r²SCAN+rVV10 on rev-vdW-DF2 geometries predicts that an ordered monolayer of the thiol C18H38S (R-SH → RS* + ½ H2, R = octadecyl) on bare Cu(111) (3.64 molecules per nm², 1 per cell) (remark: not checked against measurements) has a work function of the uncoated surface of 4.95 eV.